Crystal  Space group  Theory  CIELAB lightness L*  a* value  CIE b*  Colour coordinate C* (CIELAB)
RhVTa$_{2}$  Ama2  r2SCAN meta-GGA  86  -3  3  4
La3Ag9Zn2  Immm  r2SCAN meta-GGA  84  -1  6  6
Sc2Ti2C3  C2/m  r2SCAN meta-GGA  69  2  3  4
PtY$_{3}$Te  P2$_{1}$/m  r2SCAN+rVV10  72  -4  13  13
Mg3Au4In4  Immm  r2SCAN meta-GGA  92  0.00  4  4
InAu$_{2}$Sr$_{2}$  C2/c  r2SCAN meta-GGA  84  2  5  5
Au$_{4}$Y$_{3}$Si$_{4}$  Immm  r2SCAN meta-GGA  70  -1  2  2
BiPtBa  C2/m  r2SCAN+rVV10  71  -1  7  7
Bi$_{2}$MgCa  I4/mmm  r2SCAN+rVV10  68  -5  -12  13
FeVHf  Imma  r2SCAN meta-GGA  82  0.00  5  5
Ir6InB5  C2/m  r2SCAN meta-GGA  76  0.00  3  3
Rh$_{5}$Ru$_{3}$  Pmm2  r2SCAN meta-GGA  89  0.00  0.00  0.00
Sn$_{3}$SeS$_{3}$  P2$_{1}$/m  r2SCAN+rVV10  67  0.00  -2  2
Al$_{18}$Mo$_{2}$Mg$_{3}$  Fd$\bar{3}$m  r2SCAN meta-GGA  85  1  -1  1
AuPd$_{2}$Mg$_{2}$  Cmc2$_{1}$  r2SCAN meta-GGA  82  5  5  7
Sc$_{4}$AuCBi  Cmcm  r2SCAN meta-GGA  73  -5  3  6